formula; space group; system; method; mean density of states in a window of roughly ±0.4 eV centred on E_F [states/eV per atom]
VZr₄C₂N₃; Imm2; neutral nitrogen vacancy (site 1 of 3), 30-site supercell; vdW-DF2; 0.407
AuCuLaGe₂; I4̄m2; neutral copper vacancy, 25-site supercell; HSE; 0.266
Zr₈C₄O₃; C2/m; -; HISS; 0.270
Mo₂TiZrSi₄; Pmm2; neutral oxygen at an interstitial site, 32-site supercell; optPBE-vdW; 0.652
RuV₂; I4/mmm; iron-for-ruthenium substitution, 1 out of 9; GGA-PBEsol; 0.848
L12 Rh₃Ti; -; arsenic-for-titanium substitution, 1 out of 8; GGA-PBEsol; 0.842
GaZn₃Ag₁₂; P4/mmm; neutral silver vacancy (site 3 of 5), 32-site supercell; GGA-PBEsol; 0.274
CaMo2O4; Cmcm; -; LDA; 0.299